Simulation summary

According to PBEsol on HSE06 geometries, a pair made of S on a lattice site and Ni at an interstitial site in silicon-I (charge +1, spin 1/2, about C1 symmetry, nucleus: Si with 4 Si at 2.34 to 2.35 Å, 5.23 Å from the atom with the most spin) (remark: the isotropic part lacks core polarization) has an isotropic ²⁹Si hyperfine parameter A_iso of -11.8 MHz and an anisotropic HF interaction constant b for ²⁹Si (defined by A∥ = a + 2b) of -0.86 MHz.